Formula; Symmetry; System; Functional; Remark; Electron affinity [eV]; expt.
CuPt-ordered In₀.₅Ga₀.₅As (112̄0); -; film 12.5 angstroms in thickness; HSE06; -; 3.86; -
3R-MoS2; R3m; sheet, 3 layers; HSE06; doubtful; 4.00; MoS2 (P63/mmc): electron affinity 4 eV
monoclinic GeSi₂N₄ (010); P2₁/m; film 7.4 angstroms in thickness; PBEsol; -; 4.80; -
cubic LiF (001); Fm3̄m; film 13.7 angstroms in thickness; LDA; -; 0.86; LiF (Fm-3m): electron affinity 1 eV (nanostructure, 15 nm nanocrystalline film on Si(001), not epitaxial, (e)
tetragonal NbNO (100); I4₁md; film 3.9 angstroms in thickness; PBEsol; -; 5.00; -
wurtzite AlN (112̄0); P6₃mc; film 7.8 angstroms in thickness; PBE; -; 2.79; AlN (wurtzite, P63mc): electron affinity 1.9 eV (298 K)
beta-AgAlO₂ (010); -; film 6.9 angstroms in thickness; LAK; -; 4.71; -
tetragonal ordered Ge₀.₅Si₀.₅O₂ (100); P4̄2₁m; film 6.5 angstroms in thickness; PBEsol+D3; -; 5.46; -
InN; F-43m; (110) surface, 5.4 Å film; PBE; -; 4.56; InN (P63mc): electron affinity 5.8 eV
monoclinic InGa₂P₂As (010); Cm; film 8.0 angstroms in thickness; HSE06@PBE; -; 3.70; -
AlHfN2F; P-6m2; (11-20) surface, 6.6 Å film; PBE0@PBE; -; 3.48; -
monoclinic Pb₄S₂SeTe (100); C2/m; film 21.1 angstroms in thickness; PBE; -; 4.41; -
CuPt-ordered In₀.₅Ga₀.₅Sb (112̄0); -; film 6.8 angstroms in thickness; PBE; -; 4.44; -
monoclinic As₂S₃; P2₁/c; sheet, layer count 2; PBE+D3; -; 3.73; -
monoclinic SnPtS₄; C2/m; sheet, layer count 4; HSE06@PBE; -; 4.95; -
diamond cubic Si (001); Fd3̄m; slab thickness 10.9 Å, H-passivated; HSE06@PBE; -; 3.52; -